Simulation summary

L12 CuAu<sub>3</sub>, substitutional hafnium on the gold site (HfAu), 1 of 24 replaced
functional: r²SCAN
lattice constant a: 4.021 Å
⟨d<sub>NN</sub>⟩ (dopant site, 12-fold coordination): 2.832 Å
volume change per atom: 0.678 %

MgPSe3, Si substituting for P in a sheet, 25% Si
functional: GGA-PBEsol
calculated largest energy gap near the Fermi level: 2.058 eV
calculated HOMO-LUMO energy gap ΔE<sub>HL</sub>: 0.000 eV